DFT results

* WPt$_{2}$ in Immm, Cd$_{W}$, 1 out of 9: DFT-PBEsol substitution energy 1.24 eV
* W$_{3}$Mo$_{3}$Pt$_{2}$ in P4mm, Ga$_{Pt}$ (next to 4 Mo and 8 W), 1 out of 8: DFT-HSE06 (remark: doubtful: it includes the strain energy of another functional's geometry) substitution energy 0.34 eV